Calculated properties

## Ru in P6$_3$/mmc, random substitution of ruthenium by niobium, 12.0 for every 100 atomic sites of the perfect crystal
PBEsol results
RMS atomic displacement from lattice sites: 0.06 Å
maximum principal strain relative to the perfect crystal at equal volume, in any cell, ±2 percentage points: 0.4 %

## CuAl2 in I4/mcm, randomly placed interstitial B atoms, 6.2 per 100 lattice sites
PBEsol results
remark: the interstitials may not be on their most stable site
RMS atomic displacement from lattice sites: 0.24 Å
maximum principal strain relative to the perfect crystal at equal volume, in any cell, ±2 percentage points: 2.5 %
mean number of aluminum neighbours around an interstitial: 4.9
mean number of copper neighbours around an interstitial: 2.7

## AuAl$_2$ in Fm$\bar{3}$m, site-exchange disorder, S$_{LRO}$ = 0.00, versus 1 for the ordered crystal and 0 for random site occupancy
PBEsol results
remark: the lattice partly rebuilt itself on relaxing; a cell changed shape, which a film might not allow; not fully relaxed
RMS atomic displacement from lattice sites: 0.89 Å
maximum principal strain relative to the perfect crystal at equal volume, in any cell, ±2 percentage points: 4.6 %

## Ta in Im$\bar{3}$m, random substitution of tantalum by silver, 12.0 for every 100 atomic sites of the perfect crystal
PBEsol results
RMS atomic displacement from lattice sites: 0.06 Å
maximum principal strain relative to the perfect crystal at equal volume, in any cell, ±2 percentage points: 0.7 %

## Mo in Im$\bar{3}$m, random substitution of molybdenum by ruthenium, 6.0 for every 100 atomic sites of the perfect crystal
PBEsol results
RMS atomic displacement from lattice sites: 0.03 Å
maximum principal strain relative to the perfect crystal at equal volume, in any cell, ±2 percentage points: 0.1 %

## Rh in Fm$\bar{3}$m, random substitution of rhodium by germanium, 12.0 for every 100 atomic sites of the perfect crystal
PBEsol results
RMS atomic displacement from lattice sites: 0.08 Å
maximum principal strain relative to the perfect crystal at equal volume, in any cell, ±2 percentage points: 0.5 %

## NiSi in Pnma, random substitution of nickel by copper, defect-to-lattice-site ratio 6.2:100, corresponding to 12% of the nickel positions
PBEsol results
RMS atomic displacement from lattice sites: 0.05 Å
maximum principal strain relative to the perfect crystal at equal volume, in any cell, ±2 percentage points: 2.8 %

## TiSi$_2$ in Fddd, random substitution of titanium by cobalt, defect-to-lattice-site ratio 11.9:100, corresponding to 36% of the titanium positions
PBEsol results
RMS atomic displacement from lattice sites: 0.18 Å
maximum principal strain relative to the perfect crystal at equal volume, in any cell, ±2 percentage points: 2.2 %